Calculated properties

When an AuCu2Sn3(11-20) slab (R-3) (thickness t = 10.9 Å) is calculated with DFT-r2SCAN, the density of states within about 0.2 eV of the Fermi level is 0.380 states/eV per atom.

We ran DFT-HSE06 on a La2AlSi(1 0 0) slab (P21/m) (thickness t = 11.7 Å) and found that its density of states within about 0.2 eV of the Fermi level is 0.919 states/eV per atom.